{"compound": "W2CrMoO12", "space_group": "P4", "method": "LDA", "remark": "doubtful: the cell and its end members may not have kept one structure", "mixing energy relative to WMoO₆ and WCrO₆ in the P4cc structure [meV atom⁻¹]": 15.78}